According to r2SCAN meta-GGA, Ba<sub>3</sub>Al<sub>2</sub>MoO<sub>9</sub> [P-3m1] has a static permittivity of 61.0.
At the DFT (PBEsol) level, Sr<sub>2</sub>GeO<sub>4</sub> [I4/mmm] shows a static permittivity of 17.2.
According to DFT (PBEsol), Ga4Al2P3As3 [P-4m2] (remark: doubtful) has a static permittivity of 12.9.
According to r2SCAN meta-GGA, CdScGaSe<sub>2</sub>Te<sub>2</sub> [C2] has a static permittivity of 10.3.